First-principles data

## TaRu3B (Pm-3m)
r²SCAN results
net spin moment: 0.00 μB per atom

## MgAl₄Ti₅N₁₀ (P3m1, No. 156), (011̄3) surface plane
r²SCAN results
γ_surf: 2.04 J/m^2

## AlReO₄ (I4̄m2, No. 119)
r²SCAN results
spectral width of the transparent region above the lowest plasmon frequency: 0.75 eV
bandwidth of hyperbolic dispersion: 0.68 eV
CIE 1976 a,b chroma: 44
perceptual lightness L*: 58
colour coordinate a*: 23
CIE b*: 37

## Ta₂Zn₃Al₁₄Ge (R3̄m, No. 166)
r²SCAN results
ratio of the two largest principal plasma energies (smaller/larger): 1
solar absorptance of a flat surface: 16 %
visible light transmittance of a film 10 nm thick: 11 %
plasmonic quality factor −ε_1/ε_2 at 633 nm: 1.34
reflectance (633 nm): 84 %
polarization-dependent reflectance difference (633 nm): 4 points

## InGaN2 (Pna21)
r2SCAN+rVV10 results
density: 6.68 g/cm3
cohesive energy per atom: 4.24 eV per atom

## wurtsalt ZnZrN₂
r2SCAN, at 300 K with vibrations results
r2SCAN volume at 300 K including vibrational effects: 12.42 Å3/atom

## Zn₃GaSbTe₃ (Pmm2, No. 25)
r2SCAN+rVV10 results
G: 27 GPa
E-modulus: 69 GPa

## Mn₃Pt (P6₃/mmc, No. 194), (0001) surface plane
r²SCAN results
work function Φ: 4.54 eV

## TiV₂B₆ (Cmmm, No. 65)
PBEsol results
ΔH_f: -0.90 eV per atom

## TmGeO (P3̄m1, No. 164)
r²SCAN results
average volume per atom: 16.9 Å3/atom

## ErCl3 (C2/m)
r2SCAN+rVV10 results
density: 3.77 g/cm3
decomposition energy ΔE_d (compound minus competing phases): 24 meV/atom
experiment: ErCl3 (monoclinic, C2/m): density = 3.77 g/cm³ (298 K, X-ray density)

## chromium(III) tantalate (P2/c, No. 13), (111̄) surface plane
r²SCAN results
ionization potential: 6.08 eV

## technetium(III) bromide (Pmmn, No. 59)
HSE06 results
theoretical E_g: 1.51 eV

## PdGeS (P2₁3, No. 198)
r2SCAN+rVV10 results
ΔH_f: -0.49 eV per atom

## cubic strontium molybdenum trioxide (Pm3̄m, No. 221)
r²SCAN results
average volume per atom: 12.7 Å3/atom

## Na₃BiSe₃ (R3c, No. 161)
r2SCAN+rVV10 results
mean refractive index change per unit pressure: 69.33 10⁻³ per GPa
maximum stress-optic coefficient: 124.8 per TPa
maximum acousto-optical figure of merit n⁶p²/(ρv³) for longitudinal sound waves: 985.87 10⁻¹⁵ s³/kg
highest value of the Brillouin figure n⁷p²/(ρv): 1787 10⁻⁹ m² s/kg